Computed values

[DFT (r2SCAN)] orthorhombic TmMn6GaGe5 in Cmm2, No. 35 (remark: 4f moments left out): total magnetic moment per atom = 0.00 μB per atom
[DFT (r2SCAN)] rhombohedral MgThN2 in R-3m, No. 166: ΔEf = -1.38 eV/atom